[PBEsol on HSE06 geometries] wurtzite aluminium nitride, (C_N–Ti_Al) defect complex, Q = -1, S = 1/2, point group ~Cs: sum of Al atomic spin populations = 0.13 electrons, sum of C atomic spin populations = -0.02 electrons, sum of N atomic spin populations = 0.14 electrons, sum of Ti atomic spin populations = 0.74 electrons
[HSE] sapphire (aluminium oxide), (Hf_Al–Zr_Al) defect complex, spin-1/2 center with charge +1 and roughly C3 symmetry: sum of Al atomic spin populations = 0.02 electrons, sum of Hf atomic spin populations = 0.25 electrons, sum of O atomic spin populations = 0.29 electrons, sum of Zr atomic spin populations = 0.44 electrons